Simulation summary

A two-dimensional structure of HfZrSeS3 was studied in DFT-PBEsol, where its mixing enthalpy ΔH_mix with respect to HfZrSe4 and HfZrS4 in the same 2D structure equals 1.807 meV atom⁻¹.